[r2SCAN+D3(BJ)] tin disulfide (R-3m), uniaxial ε_[1-100] = +4.5%, ε_⊥ = 0: average nearest-neighbor distance ⟨d_NN⟩ = 2.572 Å, shortest S nearest-neighbour distance = 2.572 Å, longest S bond length in the first coordination shell = 2.639 Å
[r²SCAN] Zn3BeTe4 (R3m), shear strain of +2.25% between the [1-100] and [0001] directions: strain energy E_s = 1.071 meV per atom, shear stress = 0.566 GPa